Computed values

| Compound | Symmetry | System | Functional | Remark | Result | experiment |
|---|---|---|---|---|---|---|
| LaZnSnO | P4/nmm | (102) face | r2SCAN | on (102), N next to La, H to La and O | dissociative adsorption barrier of gas-phase NH<sub>3</sub> (r2SCAN) 0.07 eV; r2SCAN activation energy for dissociation of adsorbed NH<sub>3</sub> 0.85 eV; E<sub>TS</sub> for NH<sub>3</sub> dissociation in r2SCAN 0.07 eV | - |
| YGe<sub>6</sub>Te<sub>2</sub> | R-3m | - | r2SCAN | - | volume 27.2 Å³ per atom | - |
| NaCu<sub>2</sub>SbS<sub>4</sub> | I-4 | - | HSE06+D3 | - | theoretical bandgap energy 1.40 eV | - |
| double perovskite La<sub>2</sub>NiPtO<sub>6</sub> | - | (011) face | r2SCAN | - | ionisation energy 4.13 eV | - |
| Ce<sub>2</sub>Ac<sub>2</sub>O<sub>7</sub> | Fd-3m | - | r²SCAN+rVV10 | - | modulus of rigidity (G) 64 GPa; E 165 GPa | - |
| CuAu-ordered In<sub>0.5</sub>Ga<sub>0.5</sub>Sb | P-4m2 | (112) face | r²SCAN+rVV10 | - | ionisation energy 4.71 eV | - |
| BaCuMgInSe<sub>4</sub> | I-4 | - | r2SCAN | - | volume 26.9 Å³ per atom | - |
| NdCrB<sub>4</sub> | Pbam | - | r2SCAN | - | volume 10.5 Å³ per atom | - |
| Al<sub>2</sub>CO (aluminium monoxycarbide) | Pna2<sub>1</sub> | (110) face | r2SCAN | - | ionisation energy 3.70 eV | - |
| Lu<sub>2</sub>InSi<sub>2</sub> | P4/mbm | (310) face | r2SCAN | - | work function 3.69 eV | - |
| SrLaAgHgO4 | P2/m | - | r2SCAN | - | bulk modulus 80 GPa | - |
| Cu2Pa4O11 | C2/c | - | r2SCAN | - | modulus of rigidity (G) 41 GPa; E 113 GPa | - |
| ordered Mg<sub>0.8</sub>Cd<sub>0.2</sub>Te | I-4 | - | r2SCAN | - | modulus of rigidity (G) 14 GPa; E 37 GPa | - |
| MgBeInAsTe2 | P63mc | - | r²SCAN+rVV10 | - | volume 27.6 Å³ per atom | - |
| Th<sub>2</sub>SnS<sub>5</sub> | Pnma | - | r2SCAN | - | bulk modulus 69 GPa | - |
| ScSn<sub>3</sub> | Cmcm | (100) face | PET-MAD, on structures that it relaxed and DFT didn't | on the ScSn2 side of (100), next to Sc | ΔE‡(NH<sub>3</sub>* dissociation, MLIP//MLIP) 0.74 eV; NH<sub>3</sub> dissociation TS energy from a machine-learning potential on structures it optimized -0.58 eV; machine-learned force field (MLFF) energy of side-by-side NH<sub>3</sub> dissociation products at MLFF-optimized geometries -3.10 eV | - |
| TaNCl<sub>2</sub> | C2/m | - | DD-RSH-CAM with spin-orbit coupling | - | theoretical bandgap difference (lowest direct − fundamental, DD-RSH-CAM) 0.29 eV | - |
| Nd<sub>2</sub>MgAg<sub>2</sub> | P4/mbm | face: (0 0 1) | a learned potential, on slabs that it relaxed and DFT didn't | - | weighted surface energy ⟨γ⟩ from the Wulff construction (slabs optimised with an ML potential, not with DFT) 1.09 J/m^2; surface area share of the dominant form in the equilibrium morphology (slabs relaxed by ML potential, not DFT) 28 %; flatness of the Wulff construction from slabs optimized with a machine-learned interatomic potential and not with DFT 1.04; equilibrium crystal shape (ECS) elongation from MLFF-relaxed slabs without DFT relaxation 1; sphericity Ψ of the Wulff construction from slabs optimized with a machine-learned interatomic potential and not with DFT 0.97; A({001})/A<sub>total</sub> in the Wulff construction (slabs relaxed by MLIP only, not DFT) 5 % | - |
| Gd<sub>4</sub>VO<sub>4</sub>Se<sub>3</sub> | P2/m | (001) face | r2SCAN | - | surface energy γ 0.80 J/m^2 | - |
| Cr<sub>2</sub>B<sub>3</sub> | Cmcm | - | r2SCAN | - | crystallographic density D<sub>x</sub> 5.69 g/cm³; decomposition energy (negative if stable) 12 meV per atom; cohesive energy E<sub>c</sub> 5.48 eV per atom; density of states at the Fermi level 0.44 per eV per atom | density = 5.6 g/cm³ (orthorhombic) |
| CsInO<sub>2</sub> | I-42d | - | HSE06 | - | theoretical bandgap energy 3.37 eV | - |
| NiPt<sub>6</sub>Ga<sub>2</sub> | C2/m | - | r2SCAN | - | maximum local moment m<sub>max</sub> 1.04 μB; saturation magnetization 0.00 T; absolute value of the spin polarization at E<sub>F</sub> 0.00 %; energetic preference for ferromagnetism over the lowest-lying alternative ordering -22 meV per magnetic atom | - |
| Sc<sub>5</sub>O<sub>2</sub>N<sub>3</sub> | C2/m | - | r2SCAN | - | ΔH<sub>f</sub> -2.67 eV per atom | - |
| CaNi<sub>8</sub>Zn<sub>14</sub> | C2/m | - | r2SCAN | - | volume 13.8 Å³ per atom | - |